Calculations on a (001)-oriented slab of nickel monoboride (~9 Å thick, outermost B replaced by Al) with LDA yield a DOS within ~0.2 eV of EF of 0.427 states/eV per atom.
Calculations on a (11-20) slab of eta-Hf3N2 (R-3m) (slab thickness = 11.3 Å) with GGA-PBE yield a DOS within ~0.2 eV of EF of 0.472 states/eV per atom.
Calculations on the (110) surface of MoReS2Te2 (Imm2) (5.0 Å film) with RPBE yield a DOS within ~0.2 eV of EF of 0.507 states/eV per atom.
Calculations on orthorhombic NiPdSi2 (Pmn21) with GGA-PBE yield a DOS within ~0.2 eV of EF of 0.291 states/eV per atom.